Simulation summary

amorphous InGaZnO4 of low density (5.24 g/cm³), Zn atom (bonded to 4 O; 3.08 Å from the defect) at interstitial H (charge +1; as a hydroxyl; nearest metals Zn at 2.6 Å, In at 2.6 Å, In at 2.7 Å, Zn at 2.9 Å and Zn at 3.1 Å) | HSE06 on r²SCAN geometries (remark: such values missed their lab check; a learned potential made the glass) | quadrupole coupling C_Q of ⁶⁷Zn: 20.4 MHz